At the PBE+U level, Na6CuAgO4 (R-3) (remark: doubtful: it includes the strain energy of another functional's geometry) shows an energy of mixing from Na3CuO2 and Na3AgO2 in the R-3c structure of 3.377 meV/atom.